Compound	Space group	Method	Energy of mixing from AgAlSe2 and AgAlS2 in the I-42d structure [meV/atom]
orthorhombic AgAlSeS	I2₁2₁2₁, orthorhombic	GGA-PBEsol	4.952